## cubic carbon (Fd-3m), under uniaxial tension along [100], all other stress components relaxed
DFT-r2SCAN results
distance between the C-C neighbours that the load stretches most (at 12.5% tensile strain): 1.603 Å
distance between the C-C neighbours that the load stretches most (at 15% tensile strain): 1.618 Å
distance between the C-C neighbours that the load stretches most (at 17.5% tensile strain): 1.634 Å
distance between the C-C neighbours that the load stretches most (at 20% tensile strain): 1.651 Å
distance between the C-C neighbours that the load stretches most (at 22.5% tensile strain): 1.668 Å
distance between the C-C neighbours that the load stretches most (at 25% tensile strain): 1.686 Å